First-principles data

| crystal | case | method | remark | C_Q(⁷¹Ga) [MHz] | asymmetry parameter of the nuclear quadrupole interaction |
|---|---|---|---|---|---|
| melt-quenched amorphous InGaZnO4 (quench rate 3 K/ps) | Ga atom (bonded to 5 O; 3.64 Å from the defect) at an O vacancy (charge +2; the missing O was bonded to 2 In, 1 Ga and 1 Zn; nearest metals In at 2.3 Å, Zn at 2.4 Å, In at 2.4 Å, Ga at 2.7 Å and Zn at 3.2 Å) | r2SCAN | such values missed their lab check; a learned potential made the glass; the sign means little, as η is near 1 | -11.1 | 0.97 |